1. strontium tungstate in C2/c, Co incorporated on the W sublattice (CoW), sublattice concentration 1/4: GGA-PBEsol (remark: doubtful) computed maximum bandgap in the neighbourhood of the Fermi energy 2.083 eV
2. B2O5SrZn in C2, neutral native B interstitial (B_i), cell size N_atoms = 27: HSE (remark: doubtful) computed maximum bandgap in the neighbourhood of the Fermi energy 1.715 eV
3. germanium diselenide in I-42d, Cr incorporated on the Ge sublattice (CrGe), sublattice concentration 1/10: HSE computed maximum bandgap in the neighbourhood of the Fermi energy 1.304 eV, computed gap between the highest occupied and lowest unoccupied levels 1.304 eV, total spin magnetic moment of the cell 2 Bohr magnetons, max. atomic spin moment m_s 2.525 Bohr magnetons; vs experimental value: undoped GeSe2 (amorphous): optical gap 2.2 eV (optical absorption)
4. Mo2S7TeW2 in Pm, Br incorporated on the Te sublattice (BrTe), sublattice concentration 1/4: optB88-vdW computed maximum bandgap in the neighbourhood of the Fermi energy 0.715 eV, computed gap between the highest occupied and lowest unoccupied levels 0.000 eV
5. ZrS2, P substituting for S in a sheet, 1 in 24: r²SCAN+rVV10 computed maximum bandgap in the neighbourhood of the Fermi energy 1.321 eV, computed gap between the highest occupied and lowest unoccupied levels 0.000 eV
6. Ga2HgSe2Te2 in C2: PBE0 computed maximum bandgap in the neighbourhood of the Fermi energy 2.067 eV, computed gap between the highest occupied and lowest unoccupied levels 2.067 eV
7. wurtzite-stannite Cu2HgS4Si, Te incorporated on the Si sublattice (TeSi), sublattice concentration 1/4: HSE12s computed maximum bandgap in the neighbourhood of the Fermi energy 1.620 eV, computed gap between the highest occupied and lowest unoccupied levels 1.620 eV
8. CdMgTe4Zn2 in R3m, As incorporated on the Te sublattice (AsTe) (next to 1 Cd and 3 Zn), sublattice concentration 1/16: HSE computed maximum bandgap in the neighbourhood of the Fermi energy 1.790 eV, computed gap between the highest occupied and lowest unoccupied levels 0.000 eV